{"formula": "silicon", "case": "pair made of Au on a lattice site and Ga on a lattice site, net spin moment: 1 μB for charge +1, 2 μB for charge 0", "xc": "HSE06", "remark": "the spin is unsure", "mass-weighted displacement ΔQ between the charge states (+1/0) [amu^½ Å]": 1.71, "largest displacement of an atom between the charge states (+1/0) [Å]": 0.09}
{"formula": "Al(CH3)2 adsorbed on Al-terminated γ-TiAl(110) precovered with 17.5 Al per nm²", "case": "slab area 1.37 × 10⁻¹⁴ cm² per cell", "xc": "RPBE//rev-vdW-DF2", "remark": "the same calculation in rev-vdW-DF2 missed its lab check on clean surfaces; an adsorbed state may be short-lived", "formation energy (against Al(s), CH4(g) and H2(g)) [eV]": 1.25, "change in adsorption energy from the clean surface (positive if weaker) [eV]": 0.13}
{"formula": "amorphous indium-zinc oxide (1:3 In:Zn)", "case": "O atom (neighbours Zn at 1.97 Å (which has 4 O), Zn at 2.11 Å (4 O), In at 2.18 Å (5 O), In at 2.26 Å (6 O); 2.54 Å from the defect) at interstitial H (charge -1; as H on metal; nearest metals Zn at 1.6 Å, In at 1.9 Å, Zn at 2.4 Å, Zn at 3.1 Å and Zn at 3.4 Å)", "xc": "HSE06 ΔSCF on r2SCAN geometries", "remark": "not checked against measurements; a learned potential made the glass; usually not the lowest form at this charge; without the cell's charged background, about 0.2 eV higher per unit of positive charge", "core-level O 1s binding-energy shift (relative to its element's mean in the defect-free film) [eV]": -0.82}
{"formula": "MgZnO2 (Pmc21) with Mo on 3.12% of the Mg sites (6.6×10²⁰ cm⁻³)", "case": "ordered alloy, periodic array of neutral dopants, at the undoped r2SCAN lattice, site symmetry 1, no spin-orbit coupling", "xc": "r2SCAN", "remark": "not checked against measurements; another form is close in energy, and other methods may prefer it", "theoretical mean energy of the majority-spin Mo d level in the gap (above the valence band edge) [eV]": 1.67, "theoretical bottom of the majority-spin Mo d level in the gap (above the valence band edge) [eV]": 1.56, "theoretical top of the majority-spin Mo d level in the gap (above the valence band edge) [eV]": 1.79, "filling of the majority-spin Mo d level in the gap [%]": 100, "share on Mo of the majority-spin Mo d level in the gap [%]": 76}